DFT results

r2SCAN gives trigonal YAlSi₂ in P-3m1, #164 a mass density of 3.63 g/cm3, an energy above the lowest-energy combination of other phases of 13 meV per atom, an atomisation energy per atom of 4.75 eV per atom and a DOS at E_F of 0.26 per eV per atom.
r2SCAN predicts that the point defect N(O) in hexagonal LiBi₃SiO₇ in P6₃, #173 has an acceptor emission bandwidth at RT of 0.57 eV.
r²SCAN+rVV10 gives rhombohedral CsNb₆Sb₆ in R-3m, #166 a mass density of 6.88 g/cm3, an atomisation energy per atom of 4.83 eV per atom and a DOS at E_F of 0.70 per eV per atom.
r2SCAN predicts that orthorhombic TiSi₂P₂SeS (100) in Pnma, #62 has a surface energy γ of 0.04 J/m2.